First-principles data

| Crystal | Space group | System | Functional | Remark | Result |
|---|---|---|---|---|---|
| Ba2TiRuO6 | P4/mmm | - | LDA | - | a 5.585 Å; c lattice constant 3.882 Å; ρ 7.125 g/cm³; ⟨dNN⟩ 2.114 Å; mean interatomic distance between barium and its 12 nearest neighbouring atoms 2.777 Å |
| Fe2AlO4 spinel | - | - | PBEsol | - | highest spin magnetic moment among all atomic sites 3.648 μ_B |
| HfPtGe2 | Pmn21 | (100) surface, 3.8 Å film | PBE | doubtful: the gap is so narrow that the bands may be crossed or inverted | computed lowest direct bandgap 0.115 eV |
| CuPt-ordered InP0.5As0.5 | - | - | r2SCAN | - | a 4.245 Å; c lattice constant 20.82 Å |
| 3R-Nb2CS2 | - | 2D sheet, 2-layer stack | PBE | - | electronic density of states near the Fermi level (within about 0.2 eV) 0.305 states/eV per atom |
| HfSe2 | P-3m1 | Sb substituting for Se, under -3% of biaxial strain in the (0001) plane, 1 in 18 | PET-MAD-S 1.6+D3(BJ) (machine-learned potential) | - | substitution energy E_sub 2.66 eV |
| ordered Ga0.5Al0.5 (100) | Cmmm, no. 65 | film 18.2 angstroms in thickness | BLYP | - | electronic density of states near the Fermi level (within about 0.2 eV) 0.414 states/eV per atom |
| ordered RbCl0.5I0.5 (110) | P4/mmm, no. 123 | film 8.8 angstroms in thickness | PBEsol | - | computed electronic band gap 3.60 eV |